Computed values

Ru3CoRh2Al6 (space group Cmmm) / DFT (PBEsol) / density of states within about 0.4 eV of the Fermi level 0.489 states/eV per atom
Ta₃W₂Mo₂P₇ (space group P3m1, trigonal), W-site Mn (site 1 of 2), 1 of 6 replaced / r2SCAN+rVV10 / density of states within about 0.4 eV of the Fermi level 0.348 states/eV per atom